DFT results

Q: What does LAK give for AgPd<sub>7</sub>Al (Imm2, No. 44) (remark: doubtful: it includes the strain energy of another functional's geometry)?
A: The enthalpy of mixing ΔH<sub>mix</sub> from the I4/mmm end members Pd<sub>8</sub>Al and Ag<sub>8</sub>Al is -32.88 meV per atom.